* KSe$_{4}$S$_{4}$ (I-4): DFT-HSE06 (remark: doubtful: the cell and its end members may not have kept one structure) energy of mixing from KS8 and KSe8 in the I-4m2 structure 22.65 meV/atom